When BaNb2O8Sn (space group #12) is calculated with DFT-r2SCAN, the field gradient Vzz (Nb) is 3.44 ×10²¹ V/m², the field gradient's asymmetry (Nb) is 0.94, the quadrupole coupling size (Nb) is 26.6 MHz and the highest NQR line (Nb) is 4.10 MHz. When Cl6HgRbSc (space group #163) is calculated with r2SCAN+rVV10, the mean Bader basin volume (Rb) is 29.0 Å³, the mean Bader basin volume (Hg) is 19.8 Å³, the mean Bader basin volume (Sc) is 9.7 Å³ and the mean Bader basin volume (Cl) is 33.4 Å³. We ran DFT-r2SCAN on MoNb2Sb (space group #40) and found that its reflectance (450 nm) is 56 %, its reflectance (550 nm) is 62 %, its reflectance (633 nm) is 61 % and its reflectance (650 nm) is 61 %. When MoRb2S3 (space group #2) is calculated with r2SCAN+rVV10, the energy above hull is 26 meV/atom, the cohesive energy is 3.95 eV/atom and the density is 3.30 g/cm³.